Computed values

Task: estimate the r²SCAN+rVV10 result for Ca₃Te₄Zn [P4̄3m] (remark: without LO-TO splitting).
Answer: highest zone-center phonon frequency 206 cm-1

Task: estimate the r²SCAN+D4 result for tetradymite Bi₂STe₂.
Answer: lattice thermal conductivity along a at 300 K by the Boltzmann equation in r2SCAN 2.57 W/(m K), lattice thermal conductivity along b at 300 K by the Boltzmann equation in r2SCAN 2.57 W/(m K), lattice thermal conductivity along c at 300 K by the Boltzmann equation in r2SCAN 0.70 W/(m K), share of the heat-carrying phonons' scattering that is by four-phonon collisions at 300 K by the Boltzmann equation in r2SCAN 11.0 %, free path beyond which half of the heat is carried at 300 K by the Boltzmann equation in r2SCAN 38.2 nm and mean lattice thermal conductivity with one isotope of each element at 300 K by the Boltzmann equation in r2SCAN 1.95 W/(m K)